First-principles data

AgTi3Te6 [R-3, no. 148], (11-20) surface, 6.6 Å thick film by HSEsol → density of states within about 0.2 eV of the Fermi energy 0.495 states/eV per atom
Mo4W2TaTi2 [C2/m, no. 12], (0 0 1) surface, 20.1 Å thick film by HSE → density of states within about 0.2 eV of the Fermi energy 0.649 states/eV per atom
Sc5SiSe4 [I4/m, no. 87], (1 0 0) surface, 8.6 Å thick film by optB88-vdW → density of states within about 0.2 eV of the Fermi energy 0.547 states/eV per atom
Nb5Ta2, thin (0001)-oriented layer, ~13 Å thick ({111} of the parent cubic lattice), outermost Ta replaced by Mo by WC → density of states within about 0.2 eV of the Fermi energy 1.167 states/eV per atom